{"formula": "monoclinic In2Sc2P3F3", "sg": "C2", "case": "uniaxially strained by +1.5% along [010]", "xc": "HSE06", "unit-cell edge length a [Å]": 11.60, "unit cell dimension b [Å]": 6.009, "lattice parameter c [Å]": 6.821, "D_calc [g/cm³]": 3.791, "mean nearest-neighbor separation [Å]": 2.263, "shortest P nearest-neighbour distance [Å]": 2.445}
{"formula": "Hf2TeSeH2Br2", "sg": "Pm", "xc": "r2SCAN+D3(BJ)", "directionally averaged hole effective mass (harmonic mean) [mₑ]": 0.649, "median ħω of optical transitions [eV]": 5.287}
{"formula": "rhombohedral ordered Bi2Se1.5Te1.5", "sg": "R3m", "xc": "HSE06", "calculated VBM–CBM gap [eV]": 0.6}
{"formula": "cubic IrMnZrGe", "sg": "F-43m", "xc": "r²SCAN", "remark": "doubtful", "m_e* [mₑ]": 1.95}
{"formula": "hexagonal RhCrAs", "sg": "P-62m", "case": "uud spin arrangement", "xc": "WC", "magnetic moment [μB/atom]": 0.4}
{"formula": "HfCuGe", "sg": "P63/mmc", "xc": "HSE06", "calculated VBM–CBM gap [eV]": 0.0}
{"formula": "monoclinic C4H10Cl2N10Zn", "sg": "C2/c", "case": "ε_biax = +1.2% in the (001) plane", "xc": "HSE06+D3", "calculated VBM–CBM gap [eV]": 5.8}
{"formula": "hexagonal SnIrHf", "sg": "P-62m", "xc": "BLYP", "calculated VBM–CBM gap [eV]": 0.0}
{"formula": "tetragonal Fe3Pt4Co", "sg": "I4/mmm", "xc": "GGA-PBEsol", "remark": "not the ground state; doubtful: the cells may be in different spin or electronic states, so their differences needn't come from the stated change", "magnetic moment [μB/atom]": 1.5}
{"formula": "tetragonal SnAuIn", "sg": "I4/mmm", "xc": "MACE-MPA-0 (machine-learned potential)", "minimum optical phonon frequency ω_min at the Γ point (imaginary modes negative) [cm-1]": 21.35}
{"formula": "triclinic AgNb2O6", "sg": "P-1", "xc": "LDA", "remark": "doubtful: a missing or small moment may come from starting with too little spin, or none", "N(E) within ~0.2 eV of E_F [states/eV per atom]": 0.285}
{"formula": "trigonal Al2Ga6Se5S3", "sg": "P3m1", "case": "ε_biax = +3% in the (0001) plane", "xc": "DD-RSH-CAM", "calculated VBM–CBM gap [eV]": 1.9}
{"formula": "MgWO4", "sg": "I41/a", "xc": "GGA-PBEsol", "m_e* [mₑ]": 1.53}
{"formula": "orthorhombic IrRuMo4WTa", "sg": "Pmm2", "xc": "GGA-PBEsol", "formation energy from the elements [eV/atom]": -0.1}
{"formula": "orthorhombic GaIn7P2As6", "sg": "Pmm2", "xc": "r²SCAN", "largest As–ligand distance in the first coordination shell [Å]": 2.661}
{"formula": "Na2O", "sg": "Pnma", "xc": "GGA-PBEsol", "D_calc [g/cm³]": 2.601, "mean nearest-neighbor separation [Å]": 2.345, "unit-cell edge length a [Å]": 6.057, "unit cell dimension b [Å]": 3.701, "lattice parameter c [Å]": 7.060, "average distance from the Na site to its first coordination shell [Å]": 2.390, "measured": "Na2O (Fm-3m): density = 2.36 g/cm³"}